Simulation summary

WCu4Al (Cmmm, no. 65)
functional: MACE-MPA-0 (machine-learned potential)
remark: without LO-TO splitting
maximum zone-center phonon frequency (no LO-TO splitting): 310 1/cm

LiYS2 (P-3m1, no. 164)
functional: sX-LDA
conduction-band effective mass: 0.56 m_e

Mg2Co3As (R-3m, no. 166)
functional: SevenNet-0 (machine-learned potential)
polycrystalline shear modulus in the Voigt-Reuss-Hill approximation: 44.82 GPa
VRH-averaged elastic modulus E: 119.7 GPa
stiffness matrix element C11: 169.2 GPa
stiffness matrix element C12: 74.59 GPa
stiffness matrix element C13: 100.8 GPa
stiffness matrix element C33: 213.2 GPa

BaSrCa2Li (P4/mmm, no. 123)
functional: PET-OMat-S (machine-learned potential)
polycrystalline shear modulus in the Voigt-Reuss-Hill approximation: 6.81 GPa
VRH-averaged elastic modulus E: 17.35 GPa
stiffness matrix element C11: 25.48 GPa
stiffness matrix element C12: 7.31 GPa
stiffness matrix element C13: 6.46 GPa
stiffness matrix element C33: 24.20 GPa

NbRuNiAl (I-4m2)
functional: PET-OMat-S (machine-learned potential)
average volume per atom: 14.3 A^3/atom

WO3 (P-421m)
functional: SCAN+rVV10
calculated minimum vertical band gap: 1.570 eV
measured: WO3 (P21/c): smallest direct gap 3.5 eV (direct optical gap, photoelectrochemical)

LiAgAl2S4 (I-42m, no. 121)
functional: r²SCAN
conduction-band effective mass: 0.30 m_e

Ba2STe (P4/mmm, no. 123)
functional: r²SCAN
average volume per atom: 38.9 A^3/atom